Formula; Case; Theory; Remark; Isotropic hyperfine constant a(²⁹Si) [MHz]; Silicon-29 dipolar hyperfine coupling constant (A∥ − A_iso)/2 [MHz]
4H-SiC; B at the C position complexed with F in an interstitial position, 4H polytype, charge -1, spin 1/2, on the quasi-cubic site of C, about Cs symmetry, nucleus: Si with 3 C at 1.87 to 1.90 Å and 1 B at 1.91 Å, 1.91 Å from the atom with the most spin; HSE06; "this charge is never the stable one; the isotropic part lacks core polarization"; -19.7; -8.23
Si-I; substitutional Zn complexed with Li in an interstitial position, charge 0, spin 1/2, about C1 symmetry, nucleus: Si with 4 Si at 2.35 to 2.36 Å, 3.81 Å from the atom with the most spin; DD-PBE0 on HSE06 geometries; "probably depends on the cell's size; the isotropic part lacks core polarization"; -5.25; -3.10